{"formula": "Mg2Zn4S5Se", "sg": "P1", "xc": "HSE", "enthalpy of mixing ΔH_mix from the R3 end members Zn6S5Se and Mg6S5Se [meV/atom]": 3.543}